r2SCAN+rVV10 gives MgZnSi2P4 (space group I-4) a formation enthalpy of -0.44 eV/atom.